First-principles data

Crystal; Space group; Case; Method; Remark; Result
NbGa3; I4/mmm; (112) surface; r2SCAN; -; adsorption energy of the undissociated H2 molecule with the r²SCAN meta-GGA -0.78 eV
Ga2 Sc1; Imma, no. 74; (011) surface plane; r2SCAN; -; surface energy σ 1.2 J/m²
Ge2 Hf1 Ru4 Ti1; R-3m, no. 166; -; r2SCAN; -; average volume per atom 14 Å^3/atom
Al3 Ga1 Sb4; I-42m, no. 121; -; r2SCAN+rVV10; -; calculated energy gap 1.1 eV
S1 Zn1; R3m, no. 160; (01-15) surface plane; r2SCAN; may be polar; surface energy σ 1.1 J/m²
Ir1 Mg1 Nb1 Zn1; F-43m, no. 216; -; HSE06; -; "HSE06 bulk modulus 175 GPa; modulus of rigidity from HSE06 69 GPa; E (HSE06) 184 GPa"
Ge1 Ni1 V6; Pm-3, no. 200; (312) surface plane; PBEsol; -; work function 4.1 eV
La1 Si1 Te3; R-3, no. 148; -; r2SCAN+rVV10; -; "D_calc 5.08 g/cm³; E_hull (compound itself excluded from the hull) 100 meV per atom; cohesive energy (E_coh) 4.23 eV atom⁻¹"
Cr2 Ge1 O12 Zr2; Pbcn, no. 60; copper interstitial; r2SCAN; -; "single-atom copper binding energy in the host -0.03 eV; ΔV_rel(Cu_i) -4.5 Å^3; ΔM_tot of the cell on adding one Cu atom 1 Bohr magnetons"
Cs8(SH)4(SeH)3F; Pm; (011) surface; r2SCAN+rVV10; -; surface energy σ 0.2 J/m²
Ba1 Se2 Sr3 Te2; P4/nmm, no. 129; -; HSEsol; -; formation energy -2.1 eV atom⁻¹
Ag2 Ge1 Te3; Cc, no. 9; (010) surface plane; r2SCAN+rVV10; -; surface energy σ 0.5 J/m²
In1 Li1 Mg3 Se4 Te1; P1, no. 1; -; r2SCAN+rVV10; -; formation energy -1.2 eV atom⁻¹
Al2 In2 Ni1 Pd7; Pm, no. 6; (210) surface plane, spin-unpolarized; r2SCAN+rVV10; -; surface energy σ 1.6 J/m²
Ir1 Si2; Fm-3m, no. 225; (331) surface plane; r2SCAN; -; surface energy σ 1.4 J/m²
MgBeGaF7; P213; -; HSE06; -; magnetic moment 0.0 μ_B/atom